Calculated properties

Within r²SCAN with HSE06's shift, a-SiO₂-CaO-Al₂O₃ (39.5 mol% CaO and 16.3 mol% Al₂O₃, balance SiO₂) (remark: a learned potential made the glass) is found to have a calculated Tauc gap of 6.09 eV and a refractive index at 633 nm of 1.652.
a-Ge₁₈S₈₂ was studied in r²SCAN with HSE06's shift (remark: a learned potential made the glass; this method failed a lab check: Tauc gap, between like materials), where its calculated Tauc gap equals 2.39 eV.